According to r²SCAN-D4//ωB97X-D3(BJ), the pre-reaction complex of the gas-phase silylation NiCl2 + SiH2Cl2 → Ni(SiHCl2)Cl + HCl (triplet state) (remark: not checked against measurements) has a H_rel (298 K, separated reactants as zero) of -38.4 kJ/mol. At the PBE0-D3(BJ)//ωB97X-D3(BJ) level, the product complex (PC) for TiHCl3 + H2 → TiH2Cl2 + HCl (protolysis, gas phase) (multiplicity: singlet) (remark: not checked against measurements) shows a H_rel (298 K, separated reactants as zero) of 154.6 kJ/mol. At the PBE0-D3(BJ)//ωB97X-D3(BJ) level, the reactant complex of the gas-phase abstraction ScCp2Cl + GeH3 → ScCp2 + GeH3Cl (spin-1/2 state) (remark: not checked against measurements) shows a H_rel (298 K, separated reactants as zero) of -41.2 kJ/mol. According to r²SCAN-D4//ωB97X-D3(BJ), the product complex of the gas-phase ligand exchange Al(N(CH3)2)3 + Si2H6 → AlH(N(CH3)2)2 + CH3N(CH3)SiH2SiH3 (multiplicity: singlet) (remark: not checked against measurements) has a H_rel (298 K, separated reactants as zero) of -50.0 kJ/mol. At the ωB97M-V//ωB97X-D3(BJ) level, the product complex of the gas-phase ligand exchange MoH2(EtCp)2 + SiH2Cl2 → MoH(EtCp)2Cl + SiH3Cl (multiplicity: singlet) (remark: not checked against measurements) shows a H_rel (298 K, separated reactants as zero) of 1.2 kJ/mol. According to PBE0-D3(BJ)//ωB97X-D3(BJ), the initial complex formed between Ga(C2H5)F2 and HF in the gas phase before protolytic cleavage to GaF3 and C2H6 (multiplicity: singlet) (remark: not checked against measurements) has a H_rel (298 K, separated reactants as zero) of -45.2 kJ/mol. According to PW6B95-D3(BJ)//ωB97X-D3(BJ), the reactant complex of the gas-phase ligand exchange Sn(CH3)3Cl + Al(CH3)3 → Sn(CH3)4 + Al(CH3)2Cl (singlet) (remark: not checked against measurements) has a H_rel (298 K, separated reactants as zero) of -50.9 kJ/mol. According to PW6B95-D3(BJ)//ωB97X-D3(BJ), the reactant complex of the gas-phase protolysis Pt(CH3)2(cod) + (CH3)2NNH2 → Pt(CH3N(CH3)NH)(CH3)(cod) + CH4 (singlet; cod: 1,5-cyclooctadiene) (remark: not checked against measurements) has a H_rel (298 K, separated reactants as zero) of -28.6 kJ/mol. According to PW6B95-D3(BJ)//ωB97X-D3(BJ), the pre-reaction complex for the gas-phase abstraction reaction Nb(CH3)3Cl2 + CH3 → Nb(CH2)(CH3)2Cl2 + CH4 (spin-1/2 state) (remark: not checked against measurements) has a H_rel (298 K, separated reactants as zero) of -3.1 kJ/mol. At the ωB97M-V//ωB97X-D3(BJ) level, the reactant complex for gas-phase oxidative addition of H2O to RhCl3 to give RhH(OH)Cl3 (multiplicity: singlet) (remark: not checked against measurements; a ground state's spin is unsure) shows a H_rel (298 K, separated reactants as zero) of -101.6 kJ/mol. At the ωB97M-V//ωB97X-D3(BJ) level, an intermediate of the gas-phase ligand exchange W((CH3)3CN)2(N(CH3)2)2 + AlH3 → WH((CH3)3CN)2(N(CH3)2) + AlH2(N(CH3)2) (singlet spin state, old bonds retained alongside the new) (remark: not checked against measurements) shows a H_rel (298 K, separated reactants as zero) of -132.6 kJ/mol. At the PBE0-D3(BJ)//ωB97X-D3(BJ) level, the product complex (PC) for the ligand exchange MoCl4(g) + GeH4(g) → MoHCl3(g) + GeH3Cl(g) (triplet state) (remark: not checked against measurements) shows a H_rel (298 K, separated reactants as zero) of 22.2 kJ/mol.